Simulation summary

Q: What does r2SCAN give for MgAgGa4 in F-43m?
A: The interband part of Im ε(ω) at a photon energy of 0.5 eV is 132, the interband part of Im ε(ω) at a photon energy of 0.75 eV is 55, the interband part of Im ε(ω) at a photon energy of 1 eV is 32, the interband part of Im ε(ω) at a photon energy of 1.25 eV is 23, the interband part of Im ε(ω) at a photon energy of 1.5 eV is 19 and the interband part of Im ε(ω) at a photon energy of 2 eV is 13.